{"compound": "an O vacancy with added N near the interface of amorphous HfO2 on amorphous SiO2 (model 2)", "system": "0.3 Å into the amorphous HfO2 from interface 1", "method": "HSE06", "remark": "one site in one model", "total spin magnetisation in charge state +1 [Bohr magnetons]": 0.00, "nearest-neighbour distance of the N atom (N–O), q = +1 [angstrom]": 1.445, "IAO charge of the N atom, charge state +1 [e]": -0.62}
{"compound": "defect complex V_O + 2 H near the heterointerface of an amorphous ZrO2 film on amorphous SiO2", "system": "within non-crystalline ZrO2, 0.3 Å from interface no. 1", "method": "HSE06", "remark": "one site in one model; the passivant doesn't stay bonded at the defect", "total spin magnetisation in charge state +4 [Bohr magnetons]": 0.00}